| Compound | Symmetry | Functional | Remark | Density of electronic states g(E) within roughly 0.4 eV on either side of the Fermi level [states/eV per atom] |
|---|---|---|---|---|
| TiNb<sub>5</sub>Co<sub>4</sub>Ni<sub>2</sub> | Imm2 | TM | doubtful: the cells may be in different spin or electronic states, so their differences needn't come from the stated change | 0.981 |